With r²SCAN+rVV10, we obtain for the etch step (*Ge)(*GeF)(*Si)SiF → (*Ge)(*Si)SiF2 + *Ge (F moving from its neighbour; once the site has reacted with 1 F2) on bare Si₀.₅Ge₀.₅(100) with buckled dimers (p(2×2)) (1.22 nm² cell) (remark: one random arrangement of the alloy) a zero-point energy correction to the activation energy of -0.02 eV and a zero-point correction to the reaction energy of 0.00 eV.

Calculations on the etch step (*O)3SiCl + HCl(g) + H2O(g) → (*O)2SiCl2 + *OH + H2O(g) (HCl breaking the Si-O back bond, with H2O as the proton's relay) on (101)-oriented SiO₂ in the alpha-cristobalite phase with 4.9 surface Cl atoms per nm² (1.63 nm² cell) with r²SCAN+rVV10 yield a ZPE correction to the activation energy from the adsorbed state of 0.09 eV, a change in zero-point energy from the separated reactants to the transition state of 0.20 eV, a vibrational zero-point term in the energy of co-adsorption of both unreacted molecules of 0.12 eV and a change in zero-point energy from isolated reactants to isolated products of 0.13 eV.

Calculations on the reaction GeH3SiH3(g) + H* → GeH3* + SiH4(g) (exchange with a surface group; the molecule's Ge atom gives one of its own H atoms to the leaving group, and takes the surface's) at a surface Ge atom on H-covered Ge(110) (1.36 nm² cell) with r²SCAN+rVV10 yield a zero-point energy correction to the activation energy from the adsorbed state of -0.06 eV, a ZPE correction to the apparent activation barrier, measured from the separated reactants of -0.04 eV, a zero-point correction to E_ads before reaction of 0.02 eV and a zero-point correction to ΔE_rxn, from the separated reactants to the separated products of -0.01 eV.

Calculations on the reaction C5H5* → C5H4* + H* (ligand's decomposition on a metal; following CpH → C5H5* + H) on bare Pt(111) (1.07 nm² cell) with r²SCAN+rVV10 (remark: its electronic state is in doubt) yield a ΔZPE‡ of -0.16 eV and a change in the calculated reaction energy on including ZPE of -0.19 eV.